First-principles data

| crystal | symmetry | system | method | remark | result | lab value |
|---|---|---|---|---|---|---|
| Mg5MnPt6 | Immm | neutral Pt vacancy (next to 6 Mg, 2 Mn and 4 Pt), 24-atom cell, from the pure elements | MACE-MPA-0 (machine-learned potential) | - | E_f 1.88 eV | - |
| TaNb4Ti2C7 | R-3m | N substituting for C (next to 6 Ti), 4.76% N | r²SCAN | - | a-axis lattice constant 3.137 Å; lattice parameter c 53.73 Å; average of the 6 shortest interatomic distances from the doping site 2.191 Å; relative change in mean atomic volume -0.297 % | - |
| BaSr2V3O9 | P-3m1 | - | r2SCAN+D3(BJ) | doubtful: it includes the strain energy of another functional's geometry | mixing energy relative to BaVO3 and SrVO3 in the Pm-3m structure 12.43 meV per atom | - |
| CsAlSe2 (110) surface | Ama2, #40 | film 8.3 angstroms in thickness | N12-SX | - | calculated smallest valence-to-conduction band gap at the same k-point 3.318 eV | - |
| RbHgF2Br | P21/m | (110) surface, 15.6 Å film | r²SCAN | - | CBM depth below vacuum 4.13 eV | - |
| ordered Ba0.5Sr0.5RuO3 (100) surface | I-42m, #121 | film 11.1 angstroms in thickness | GGA-PBEsol | doubtful | specific surface energy 1.21 J m⁻² | - |
| SrCoRuGe2 (100) surface | I-4m2, #119 | film 8.2 angstroms in thickness | TM | doubtful: it includes the strain energy of another functional's geometry | specific surface energy 1.70 J m⁻² | - |
| Zr4SnC2As | Amm2 | - | r²SCAN | - | a-axis lattice constant 13.59 Å; b 3.431 Å; lattice parameter c 5.943 Å; crystallographic density Dx 6.981 g/cm³; mean nearest-neighbour distance 2.485 Å; mean bond length at the As site for 12-fold coordination 3.088 Å | - |
| ordered TaW0.5Mo0.5 | Fm-3m, #225 | neutral antisite W on the Mo sublattice, 32-atom cell, chemical potentials of the pure elements | GGA-PBEsol | - | E_f 0.16 eV | - |
| Ti3Pt2NiGe3 (11-20) surface | P3m1, #156 | film 8.2 angstroms in thickness | r²SCAN | - | ionisation energy 4.29 eV | - |
| La5Ir2Zn5 | C2/m, #12 | - | GGA-PBEsol | - | electronic DOS in a window of about ±0.4 eV centered on the Fermi energy 0.852 states/eV per atom; G_VRH 12.89 GPa; Young's modulus (Voigt–Reuss–Hill average) 36.02 GPa; Poisson's ratio (Voigt–Reuss–Hill average) 0.398; longitudinal sound speed in the polycrystalline material 3.046 km/s; shear sound speed (polycrystalline) 1.256 km/s | - |
| CrCo (001) surface | Pmma, #51 | film 8.6 angstroms in thickness | GGA-PBEsol | - | electronic DOS in a window of about ±0.2 eV centered on the Fermi energy 1.161 states/eV per atom | - |
| D022 TaAl3 | I4/mmm | Nb substituting for Ta, 1 in 9 | GGA-PBEsol | - | substitution energy E_sub -0.45 eV | - |
| AgBSe2 | P-1, #2 | two-dimensional structure, layer number N = 1 | r2SCAN+D3(BJ) | - | cleaving energy 0.22 J m⁻² | - |
| HgZnSeTe | Pmn21 | (110) surface, 7.7 Å film | N12-SX | - | calculated energy band gap 1.98 eV | - |
| Ge2PtS2Te2 | C2/m, #12 | - | BEEF-vdW | doubtful: the gap is so narrow that the bands may be inverted | me* 0.16 m₀ | - |
| ordered In0.8Ga0.2As | I-4, #82 | - | GGA-PBEsol | - | E_f -0.22 eV/atom | - |
| TaVPd6 | P4/mmm, #123 | substitutional Mo on the vanadium site, 1/4 substitution | r²SCAN | - | electronic DOS in a window of about ±0.4 eV centered on the Fermi energy 0.504 states/eV per atom; total spin moment ms of the cell 9.977 μB; largest atomic spin magnetic moment 2.173 μB | - |
| Fe3As | P63/mmc | (0001) surface, 10.5 Å film | HSE | doubtful: it includes the strain energy of another functional's geometry | specific surface energy 1.17 J m⁻² | - |
| TiIn | - | thin (001)-oriented layer, approximately 10 Å in thickness, {10-10}-oriented with respect to the parent hexagonal axes | SOGGA | doubtful: the cells may be in different spin or electronic states, so their differences needn't come from the stated change | WF 4.68 eV | - |
| ordered KCaP0.5As0.5 | P4mm, #99 | neutral vacant Ca site, 24 atoms per supercell | GGA-PBEsol | - | total spin moment ms of the cell 2 μB; largest atomic spin magnetic moment 0.319 μB | - |
| Ta2Nb (10-10) surface | P-3m1, #164 | film 4.0 angstroms in thickness | PBEsol+DMFT | - | largest paramagnetic-state d-shell local moment at long times 0.256 μB; largest instantaneous d-shell magnetic moment 1.748 μB; mass enhancement factor 1.076 | - |
| Pd4Au3Sn | I4/mmm, #139 | - | HSE | - | calculated energy band gap 0.00 eV | - |
| SnAt2 | - | substitutional Al on the Sn site in a sheet, 1/12 substitution | HSE | - | CBM depth below vacuum 3.92 eV | - |
| SiO2 | P1, #1 | substitutional vanadium on the Si site (site 2 of 4), 1/16 substitution | LDA+U | - | calculated maximum gap around the Fermi energy 2.306 eV; calculated E_LUMO − E_HOMO 1.312 eV | undoped SiO2 (phase not stated): band gap = 9.0 eV (300 K) |
| W | Pm-3n, #223 | substitutional Pb (12-fold site), 1/32 substitution | GGA-PBEsol | - | electronic DOS in a window of about ±0.4 eV centered on the Fermi energy 0.565 states/eV per atom | - |
| SrMg2InGe (100) surface | I4mm, #107 | film 6.8 angstroms in thickness | HSEsol | - | WF 3.48 eV | - |
| Ca2Pd2Au3 (110) surface | C2/m, #12 | film 12.0 angstroms in thickness | HSE | doubtful: it includes the strain energy of another functional's geometry | specific surface energy 1.01 J m⁻² | - |
| Ta2NbSi2 | P4/mbm, #127 | - | r2SCAN+rVV10 | - | electronic DOS in a window of about ±0.2 eV centered on the Fermi energy 0.565 states/eV per atom | - |
| Cs3Na3As2 | R-3m | Si substituting for As, 1 in 8 | TASK | - | total spin moment ms of the cell 1 μB; largest atomic spin magnetic moment 0.245 μB | - |
| Sr2Zn3InAl4 | P-4m2, #115 | neutral antisite Sr on the Al sublattice (site 1 of 3), 30 atoms per supercell | WC | - | electronic DOS in a window of about ±0.4 eV centered on the Fermi energy 0.368 states/eV per atom | - |
| Yb9Si13Ge2 | R3, #146 | distant pair | HSEsol | doubtful | electronic DOS in a window of about ±0.4 eV centered on the Fermi energy 0.380 states/eV per atom | - |